DFT results

YAlIn2N4 (space group Cmmm, No. 65) / hybrid DFT (HSE06) (remark: doubtful: it includes the strain energy of another functional's geometry) / energy of mixing from YAl3N4 and YIn3N4 in the Cmmm structure: 34.80 meV/atom
AuZn (space group P63/mmc, No. 194), (10-10) slab, film thickness 10.2 Å / RPBE / density of states within about 0.2 eV of the Fermi level: 0.173 states/eV per atom